Simulation summary

According to r²SCAN+rVV10, a 6-atom cluster of cobalt on an α-cristobalite SiO₂(101) slab terminated with 4.9 single silanols nm⁻² (lowest-energy structure found, unreacted with the surface) (remark: this method missed its lab check; may include a change of the surface itself; a much lower form may have been missed; rests on an intact structure that is metastable against reacting with the surface; the flat form may be barely stable, or a saddle; the flat form isn't level; the reference is hcp Co, though this method puts fcc lower) has an energy per atom relative to the bulk metal of 2.23 eV.
According to r²SCAN+rVV10, a cluster of 2 Ru atoms on a MoTe₂ monolayer (lowest-energy structure found, unreacted with the surface) (remark: this method missed its lab check; rests on an intact structure that is metastable against reacting with the surface; the flat form isn't level) has an energy per atom relative to the bulk metal of 3.75 eV and a mean adsorption energy per atom relative to free atoms (positive = exothermic) of 2.92 eV.